Computed values

An O atom (neighbours Zn at 1.88 Å (which has 4 O), Zn at 1.99 Å (5 O), Zn at 2.03 Å (5 O), Zn at 2.13 Å (5 O)) in indium zinc oxide (amorphous, 1 In per 5 Zn) (quenched sample no. 4, free of defects, convolved with a 1 eV broadening function, energies calibrated on the observed peak of ZnO) was studied in LAK with a full core hole on r²SCAN geometries (remark: not checked against measurements; a learned potential made the glass), where its oxygen K-edge photoabsorption cross section at peak 1 of 3 equals 0.88 Mb, its O K-edge XAS peak cross-section (peak 2 of 3) equals 0.67 Mb and its O K-edge XANES peak cross-section (peak 3 of 3) equals 0.66 Mb.